Computed values

Calculations on a C atom (in C4F6; bonded to 2 C and F; one of 2 alike) of reacted hexafluorobutadiene (inserted into a surface Ge-Si bond) on H-terminated Si0.5Ge0.5(100)-(2×1) (one H per dimer atom) (coverage 0.82 per nm²) with HSE06 ΔSCF on r2SCAN+rVV10 geometries (remark: not checked against measurements; one random arrangement of the alloy; other products may be lower; less sure, as electrons probably drifted into a level that the hole pulls down) yield a core-level C 1s binding-energy shift (relative to C bonded to 2 C and F in gaseous C4F6) of -2.36 eV.
Calculations on one Kr atom in fluorine-doped silicate glass (SiOF) with 7 at% F (Si36F8O68 supercell) (at one cell's lowest site, centred 3.3 Å from the nearest atom of the undisturbed glass, closest contact Kr to F 3.32 Å) with rev-vdW-DF2 on r2SCAN+rVV10 geometries (remark: not checked against measurements; the glass is a bond-switching model) yield an incorporation energy E_inc (free-gas reference, negative means bound) of -0.28 eV.